DFT results

DFT (r2SCAN) predicts that H at an O vacancy near the interface of SiO2 with the polar faces of 4H-SiC (0.7 Å into the amorphous SiO2 from interface 2, the C face (000-1) of 4H-SiC against SiO2) (remark: one site in one model; not checked against measurements) has an energy of the passivation reaction with atoms taken from or returned to H2 molecules, for a Fermi level in the middle of the 4H-SiC band gap (negative when exothermic) of -0.11 eV.
r2SCAN+rVV10//rev-vdW-DF2 predicts that solid Hf(C6H6NO)2(OtBu)2 (C6H6NO has SMILES [O-]Cc1ccccn1) (molecular crystal, space group P21/c, 8 formula units per primitive cell, hypothetical packing copied from the Ti analogue) (remark: the same calculation in rev-vdW-DF2 missed its lab check on differences between like compounds) has a static energy of sublimation ΔE_sub, phonons and molecular vibrations excluded of 163.5 kJ/mol and a Δ_subH at 298 K (approximated by static Δ_subE − 2RT) of 158.5 kJ/mol.
LAK on r2SCAN geometries predicts that a Ga atom (with a share of the trapped electrons; neighbours O at 1.83, 1.87 and 1.92 Å; nearest metal Zn at 2.48 Å; 1.68 Å from the defect) at an O vacancy (charge 0; the missing O was bonded to 1 Ga and 2 Zn; nearest metals Zn at 1.4 Å, Ga at 1.7 Å, Zn at 1.9 Å, Ga at 3.1 Å and Ga at 3.4 Å) in amorphous Ga-Zn-O with Ga:Zn = 1:1 (remark: such values missed their lab check; a learned potential made the glass) has a ⁷¹Ga quadrupole coupling C_Q (eQV_zz/h) of -14.6 MHz and an EFG tensor asymmetry of 0.80.
PBEsol on HSE06 geometries predicts that a Ga–N defect pair (Ga_Hf–N_O) in ordered Hf0.5Zr0.5O2 in Pc (polar orthorhombic phase, Hf and Zr in alternate (001) planes, charge +1, spin 1/2, on the O site with 2 Hf and 1 Zr at a mean 2.11 Å, about C1 symmetry, nucleus: O with 2 Zr at 2.03 to 2.16 Å and 1 Hf at 2.10 Å, 2.61 Å from the atom with the most spin) has a ¹⁷O isotropic hyperfine coupling constant of -7.99 MHz, an axial component of the ¹⁷O hyperfine tensor, (A∥ − A_iso)/2 of -6.60 MHz, an e²qQ/h for ¹⁷O of 1.38 MHz and a local spin population from Voronoi analysis of 0.042 electrons.
hybrid DFT (HSE06) predicts that a Cl–F defect pair (Cl_O–F_O) in α-Al2O3 in R-3c (charge-state-specific ground-state geometry) (remark: not checked against measurements) has a P_min (q = 0), lowest principal value of the elastic dipole tensor P_ij (P > 0 for expansion) of 19.4 eV, a middle principal value of the elastic dipole tensor P_ij at q = 0 (positive = expands the crystal) of 30.9 eV and a largest eigenvalue of the defect force-dipole tensor at charge 0 (positive when the defect expands the lattice) of 40.2 eV.
DFT (r2SCAN) gives a Ti substitutional on In in ordered In0.25Al0.75As in P-43m (alloy with ordered site occupancies) (remark: the spin is unsure) a number of unpaired electrons (q = +1) of 0.0, a number of unpaired electrons (q = 0) of 1, a number of unpaired electrons (q = -1) of 2, an on-site magnetic moment of Ti in the 0 charge state, integrated over the PAW sphere of 0.90 Bohr magnetons and an on-site magnetic moment of Ti in the -1 charge state, integrated over the PAW sphere of 1.51 Bohr magnetons.
harmonic transition-state theory on optB88-vdW//rev-vdW-DF2 predicts that dissociation of adsorbed Ir(acac)(CO)2 into Ir(acac)(CO)* and CO* on iridium(111) bearing a C2H5 precoverage of 5.0 nm⁻² (1.61 nm² cell, acac: acetylacetonate) (remark: the same calculation in rev-vdW-DF2 missed its lab check on clean surfaces' barriers; may be too fast, as any rise to the separated fragments isn't counted) has a log₁₀ of the forward rate constant k_f (s⁻¹) at 200 °C of 11.0, a log₁₀ of the forward rate constant k_f (s⁻¹) at 300 °C of 11.3, a log₁₀ of the forward rate constant k_f (s⁻¹) at 400 °C of 11.6 and a log10 γ (reaction probability per gas-phase collision with the surface, no blocking by the layer, 300 °C) of 0.0.
DFT (r2SCAN) predicts that an extra Ti atom in amorphous HfAl2O5 (charge +4, Fermi level at mid-gap, mean over cells' lowest sites) (remark: not checked against measurements; a learned potential made the glass; the glass settled further in some cells) has a solution energy with respect to elemental bulk Ti of -3.04 eV and an insertion energy relative to an isolated Ti atom of -7.69 eV.
RPBE//rev-vdW-DF2 predicts that the dissociation of adsorbed Si2H6 into adsorbed SiH3SiH2 and H on O-precovered Ru(10-15) (8.9 O atoms per nm²) (1.35 nm² of surface per periodic cell) (remark: the search may have missed a lower arrangement of the layer; the barrier may be too low, as DFT didn't follow the whole path; the top lies below the separated reactants or products) has a transition-state energy relative to the gas-phase reactant of -0.09 eV.
PBEsol on rescaled r2SCAN geometries predicts that decohesion at a (001) layer of titanium atoms substituting for molybdenum in MoSi2 in I4/mmm (C11b structure with 2.44 Ti atoms per nm² (equivalently 1 per 4 2D primitive cells), neutral cell, separation between planes 1.33 Å apart, both cleavage faces terminated by Si) (remark: not checked against measurements) has a rigid ΔW_sep per Ti atom (doped minus pure crystal) of -0.43 eV, a peak cohesive stress in unrelaxed cleavage, approximated by the stress at r2SCAN's peak-stress opening of 34.3 GPa and an estimated change in peak cohesive stress (σ_max − σ_max,pure)/σ_max,pure at the r2SCAN peak-traction opening of -4.3 %.
LAK with a full core hole on r2SCAN geometries predicts that an O atom (of a hydroxyl; neighbours Ga at 1.88 Å (which has 5 O), Zn at 1.90 Å (4 O); H at 0.989 Å; 0.99 Å from the defect) at interstitial H (charge +1; as a hydroxyl; nearest metals Ga at 2.4 Å, Zn at 2.5 Å, Zn at 2.6 Å, Ga at 2.7 Å and Ga at 3.0 Å) in amorphous Ga-Zn-O with Ga:Zn = 2:1 (1 eV broadening, energies calibrated against the measured ZnO peak) (remark: not checked against measurements; a learned potential made the glass; includes a lasting rearrangement of the glass) has an O K-edge σ_abs at peak 1 of 2 of 1.28 Mb and a cross section at the 2nd of 2 maxima in the O K-edge NEXAFS of 0.77 Mb.
DFT (r2SCAN) gives a V_O–NH complex near the o-Hf0.5Zr0.5O2(100)/a-Al2O3 interface (in the amorphous Al2O3, 0.0 Å away from interface 1) (remark: one site in one model; shallow levels aren't counted; the passivant doesn't stay bonded at the defect; a more oxidized form may be more stable) an equilibrium defect charge state for E_F at the orthorhombic Hf0.5Zr0.5O2 VBM of 4 e and a q_stable at E_F = E_CBM of orthorhombic Hf0.5Zr0.5O2 of 0.00 e.
hybrid DFT (HSE06) gives an As–H defect pair (As_Ga–H_i) in zinc-blende GaAs (spin magnetic moments of 1 and 0 μB in charge states 0 and -1, respectively) (remark: one charge is never the lowest (negative U); such barriers missed their lab check, and real ones can be far lower) a classical barrier to electron trapping by the defect in charge state 0, from configuration-coordinate curves of 0.06 eV, an electron capture barrier from Marcus theory (initial charge state 0) of 0.06 eV and a Marcus-theory energy barrier to hole capture, initial charge -1 of 2.22 eV.
rev-vdW-DF2//r2SCAN+rVV10 gives the removal of one surface atom as GaCl3(g) on Cl-for-NH2 exchanged GaN(10-10) at 6.1 per nm², with one NH2 on each top Ga and one H on each top N before the exchange (simulation cell with a 0.99 nm² cross-section parallel to the surface) (remark: not checked against measurements; an upper bound) an energy of removal at the most favourable site found, using surface ligands where any are needed of 5.61 eV.
DFT (r2SCAN) predicts that a Ga atom (neighbours O at 1.83, 1.90, 2.12 and 2.23 Å; H at 1.58 Å; nearest metal Ga at 2.86 Å; 1.58 Å from the defect) at an O vacancy holding one H (charge +1; as H on metal; the missing O was bonded to 3 Ga; nearest metals Ga at 2.0 Å, Ga at 2.1 Å, Ga at 2.2 Å, In at 3.5 Å and In at 3.7 Å) in amorphous In-Ga-O with In:Ga = 1:5 (remark: not checked against measurements; a learned potential made the glass; without the cell's charged background, about 0.2 eV higher per unit of positive charge; with the core hole its sign may differ) has an initial-state chemical shift of the Ga 1s binding energy from its mean in the defect-free film of 0.34 eV and an initial-state contribution to the Ga 1s binding energy shift, referenced to the same atom with no defect present of 0.03 eV.
HSE06 on r2SCAN geometries gives a 3C-SiC crystal (F-43m) with 3.0×10²¹ cadmium atoms per cubic centimeter incorporated on 6.25% of its silicon sites (without spin-orbit coupling, periodic arrangement of neutral dopant atoms, undoped bulk r2SCAN cell dimensions) (remark: not checked against measurements; unreliable, as the coarse k-mesh may polarize the carriers falsely; its carriers are neither clearly free nor bound) a supercell magnetic moment per dopant atom of 2 Bohr magnetons, a local spin moment m_Cd of 0.20 Bohr magnetons and a magnetization on the sites adjacent to Cd of 0.72 Bohr magnetons.
PBE0-D3(BJ)/SMD//B3LYP-D4 predicts that the aqueous reaction SiHF(SiH3)2 + HOCl → HCl + SiF(OH)(SiH3)2 (undissociated molecules at 1 mol/L in pure water, no explicit solvent) (remark: checked against only a few measurements) has a ΔG of reaction (25 °C) of -341.9 kJ/mol.
hybrid DFT (HSE06) gives a Ge–Si defect pair (Ge_La–Si_La) in hexagonal La2O3 (charge -1, spin 1/2, about C1 symmetry, nucleus: O with 3 La at 2.24 to 2.32 Å, 3.15 Å from the atom with the most spin) (remark: this charge is never the stable one) a ¹⁷O principal hyperfine coupling constant (smallest in magnitude) of -10.2 MHz, a ¹⁷O A-tensor eigenvalue of intermediate magnitude of -10.3 MHz, a largest-magnitude principal value of the ¹⁷O hyperfine tensor of -16.9 MHz and a core-polarisation term of the isotropic ¹⁷O HFCC of 1.62 MHz.
r2SCAN with semicore states predicts that an In atom (bonded to 5 O at 2.09 to 2.21 Å) in amorphous In-Ga-O with In:Ga = 2:1 (quenched structure 7, no defects) (remark: such values missed their lab check, which had only other elements; a learned potential made the glass; the sign means little, as η is near 1) has a ¹¹⁵In C_Q of -217 MHz.
DD-RSH-CAM predicts that vanadium (V, which isn't a vacancy) on B's site in BN in F-43m (remark: this method missed its lab check) has a q_max (stable charge states) of 2 e and a lowest charge state that is stable of -1 e.
DFT (r2SCAN) predicts that one S atom captured by the Al monovacancy in RhAl in Pm-3m (remark: not checked against measurements; the small cell strains the interstitial, raising its energy) has a base-10 logarithm of the number of vacancies per host atom needed to bind half of the sulfur atoms at 100 °C of -47.7, a base-10 logarithm of the number of vacancies per host atom needed to bind half of the sulfur atoms at 400 °C of -26.8 and a base-10 logarithm of the number of vacancies per host atom needed to bind half of the sulfur atoms at 800 °C of -17.1.
RPBE ΔSCF on r2SCAN+rVV10 geometries gives a surface Si atom (bonded to 4 Ni and Si, and to N of the adsorbate; 0.2 Å above the adsorbate-free surface's top heavy atom) beside intact adsorbed Ta(NMe2)5 on clean NiSi(010) (Pnma setting, b the shortest axis) (adsorption density 0.44 nm⁻²) (remark: its lab check passed, but had no case like this; the thin slab distorts; the surface is metastable, as it has a lower form; at best metastable, as a reacted form is lower) a Si 2p3/2 binding energy (referenced to the Fermi level, calibrated to one measured line) of 100.00 eV and a ΔE_B(Si 2p3/2) relative to the substrate line of 0.33 eV.
DFT (r2SCAN) gives a-In-Zn-O (In:Zn = 5:1) containing an F_i defect (remark: a learned potential made the glass; not checked against measurements; a lower hop is often missed; one hop doesn't show how mobile it is) a σ(E_a) over sites, lowest single hop of F, q = -1 of 0.44 eV.
DFT (r2SCAN) gives an O atom (bonded to 2 In and 1 Ga; 2.13 Å from the defect) at an O vacancy with two H 3.5 and 4.1 Å away (charge 0; as two H on metals; the missing O was bonded to 1 In and 2 Ga; the metals nearest to the vacant site are Ga at 2.0 Å, In at 2.0 Å, Ga at 2.3 Å, In at 3.0 Å and In at 3.5 Å) in amorphous In-Ga oxide (In:Ga = 1:2) (remark: such values missed their lab check; a learned potential made the glass) an oxygen-17 quadrupolar coupling C_Q of 6.02 MHz and an EFG tensor asymmetry of 0.02.
BEEF-vdW on rescaled rev-vdW-DF2 geometries predicts that substitutional H at the Ta site 1.2 Å below the Si-terminated TaSi2(10-12) surface (vacancy formation included, H at the side of the vacancy) (remark: the same calculation in rev-vdW-DF2 missed its lab check on pure metals; metastable, as the impurity lies lower away from the site) has a substitution energy E_sub, H on Ta site, μ_H = ½ μ(H2, gas), μ_Ta = μ(bulk Ta) of 2.75 eV and an impurity segregation energy, E(this site) − E(same site type 4.2 Å deep) of -1.53 eV.
PBEsol on HSE06 geometries predicts that a Na substitutional on In in cubic InP in F-43m (charge -1, spin 1/2, about C3v symmetry, nucleus: In with 4 P at 2.55 to 2.56 Å, 6.18 Å from the atom with the most spin, mean of 3 alike) (remark: the isotropic part lacks core polarization) has an indium-115 isotropic HFC constant of -0.66 MHz and a ¹¹⁵In dipolar hyperfine coupling T (A∥ = A_iso + 2T) of 3.61 MHz.
hybrid DFT (HSE06) predicts that an extra sodium atom in an interstitial position near the (001) Si/SiO2 boundary (atomistic model 2) (0.3 Å into the amorphous SiO2 from interface 1, bonded to 5 O at charge +1) (remark: one site in one model; shallow levels aren't counted) has a defect charge stable across the Si bandgap of 1 e.
HSE06//r2SCAN+rVV10 predicts that the reaction HCl(g) → Cl(surface) + 1/2 H2(g) on initially bare Si0.5Ge0.5(100), with buckled dimers (p(2×2)), after adsorbing 1.6 Cl per nm² (1.23 nm² cell) (remark: r2SCAN+rVV10 missed its lab check on metals; one random arrangement of the alloy) has a ΔE_r averaged over coverage from 0 to this value of -1.40 eV.
optB88-vdW on rev-vdW-DF2 geometries gives an ordered monolayer of the phosphonic acid C2H7O3P (R-PO(OH)2 → RPO3H* + H*, R = ethyl, H* on a surface anion) on pristine AlN(10-10) (remark: not checked against measurements; a small difference, which magnifies errors; at one density or more, protons moved, so the layer isn't quite the equation's product) an incremental reaction energy per added molecule (2.59 → 3.24 nm⁻², negative if exothermic) of -7.5 eV.
RPBE ΔSCF on r2SCAN+rVV10 geometries gives a surface W atom (bonded to 10 W, and to Se of the adsorbate; level with the adsorbate-free surface's top heavy atom; one of 3 alike) beside reacted H2Se (split into Se (on W) and 2 × H (on W)) on clean W(110) (adsorption density 0.88 nm⁻²) (remark: its lab check passed, but had no case like this; other products may be lower) a W 4f7/2 binding energy (referenced to the Fermi level, calibrated to one measured line) of 31.23 eV and a ΔE_B(W 4f7/2) relative to the substrate line of -0.16 eV.
DFT (r2SCAN) predicts that an extra Be atom in amorphous Ru50Ta50 (relaxed from the largest voids, mean over sites) (remark: a learned potential made the glass) has a magnetic moment of Be at the easiest hop's saddle of 0 Bohr magnetons and a d_min(Be–X), X = any atom, at the lowest-energy-barrier saddle point of 2.21 angstrom.
RPBE ΔSCF on r2SCAN+rVV10 geometries predicts that an N atom (in C6H18N3Si; bonded to 2 C and Si) of reacted SiH(NMe2)3 (split into C6H18N3Si (on Ta) and H (on Ta)) on clean Ta(110) (adsorption density 0.81 nm⁻²) (remark: its lab check passed, but had no case like this; other products may be lower) has a N 1s binding energy (referenced to the Fermi level, calibrated to one measured line) of 398.53 eV.